Simulation summary

cubic pyrochlore bismuth pyrotitanate by DFT-HSE06 -> theoretical minimum direct energy gap 3.92 eV, ρ 7.63 g/cm^3, energy relative to the most stable decomposition products 60 meV atom⁻¹ [experiment: band gap 3.0 eV]
hexagonal MoB₂S₄ (P-6m2) by r²SCAN+rVV10 -> incompressibility 58 GPa
hexagonal Hg₃Ge₁₈O₆N₂₀ (P-6) by DFT-r2SCAN (remark: with spin-orbit coupling) -> energy relative to the most stable decomposition products 42 meV atom⁻¹
AuScO2 (R-3m), temperature: 300 by Boltzmann equation in r²SCAN -> directionally averaged lattice thermal conductivity κL at 300 K from the r2SCAN phonon BTE 17.57 W/(m K), smallest principal value of the lattice thermal conductivity tensor at 300 K from the Boltzmann transport equation with r²SCAN 15.43 W/(m K), κph anisotropy ratio (max/min, 300 K, r2SCAN-BTE) 1.42, r2SCAN BTE mode-averaged phonon linewidth normalized by frequency at 300 K 1.65 %, relative coherence contribution to the lattice thermal conductivity at 300 K (BTE, r2SCAN) 0.82 %
monoclinic AlCsS₂ (C2/c) by DFT-r2SCAN -> incompressibility 31 GPa
orthorhombic SnBaGe (Pnma) by DFT-r2SCAN -> mean atomic volume 34.6 Å³/atom
orthorhombic aluminium antimonate (AlSbO₄) (Cmmm) by DFT-HSE06 -> theoretical bandgap 3.82 eV
cubic PtGeTe (P2₁3) by r²SCAN+rVV10 -> ρ 10.62 g/cm^3, energy relative to the most stable decomposition products 24 meV atom⁻¹